| crystal | case | method | remark | activation barrier in the reverse direction [eV] |
|---|---|---|---|---|
| Si(100)-(2×1), with one Br on each dimer atom | etch step (*Si)2(*SiBr)SiBr + H(g) → Si-H-Si, with the radical bridging the two atoms whose bond has parted (H• breaking the Si-Si back bond), 1.18 nm² cell | RPBE//r2SCAN+rVV10 | r2SCAN+rVV10 missed its lab check on barriers; semilocal DFT tends to lower or remove radicals' barriers; the saddle covers only a later part of the step; the saddle covers only part of the step | 0.32 |